Os3Ga2As5 in I-43m, #217 by r2SCAN -> volume 17 Å³/atom
Rh12Pt2As7(0001) slab in R-3, #148 by r2SCAN -> workfunction 4.7 eV
Ge(SO4)2 in P21/c, #14 by HSE06 -> net spin moment 0.0 μB per atom
Li2Fe2O3 in C2, #5 by r²SCAN+U+rVV10 -> theoretical direct band gap 2.42 eV
KNaGe2O3 in R32 by r2SCAN -> shear modulus 27 GPa, Young's modulus (Y) 66 GPa
Mn6Fe4Ge5Si in Cm, #8 by r2SCAN -> net spin moment 0.0 μB per atom
Ta19Nb4Bi2 in P4/mmm, #123 by r2SCAN -> ρ_calc 14.52 g/cm3, ΔE vs. competing phases 24 meV atom⁻¹, E_coh 7.26 eV/atom, electronic DOS g(E_F) 1.12 per eV per atom
HfNi6Si4 in P-6m2 by r2SCAN -> ρ_calc 8.12 g/cm3, ΔE vs. competing phases -3 meV atom⁻¹, E_coh 5.46 eV/atom, electronic DOS g(E_F) 0.67 per eV per atom
ordered Hg0.75Cd0.25Se in Pmn21, #31, interstitial Ag by r²SCAN+rVV10 -> interstitial silver binding energy -1.14 eV, relaxation volume of one Ag interstitial 20.6 Å^3, change in the cell's net magnetic moment due to a single silver interstitial 0.00 Bohr magnetons
LiBa4BiTe3 in Pnma, #62 by r²SCAN+rVV10 -> formation energy from the elements -1.7 eV/atom
Ti3O3N2 in Cmcm, #63 by HSE06 -> volume 11 Å³/atom
Os4PoTe7 in R3 by r²SCAN+rVV10 -> ρ_calc 11.51 g/cm3, ΔE vs. competing phases 46 meV atom⁻¹, E_coh 4.56 eV/atom